First-principles data

1. monoclinic HfO2 (P21/c), La on Hf's site next to a vacancy of O, on the O site with 3 Hf neighbours at a mean 2.08 Å, net spin 0 μB at charge +1 and 1 μB at charge 0: HSE06 (remark: the host also self-traps holes; such values missed their lab check) emission bandwidth at 0 K for hole capture by a center of charge 0 0.51 eV